{"formula": "Co", "case": "(111)-oriented slab, roughly 10 Å in thickness, outermost Co sites occupied by Pd", "xc": "PBEsol", "net spin moment [Bohr magnetons per atom]": 1.1}
{"formula": "tetragonal Pb2SnHfO6", "sg": "P4mm", "xc": "PBEsol", "enthalpy of formation [eV atom⁻¹]": -2.0}
{"formula": "monoclinic Mg2SnGeN4", "sg": "Pc", "xc": "PBEsol", "mean atomic volume [Å³/atom]": 13}
{"formula": "wurtzite ZnSe", "case": "substitutional iron impurity at the zinc site, 25% Fe-doped, under +2% (0001) epitaxial strain", "xc": "MS2", "total spin magnetic moment of the cell [μ_B]": 4, "largest atomic spin magnetic moment [μ_B]": 3.326}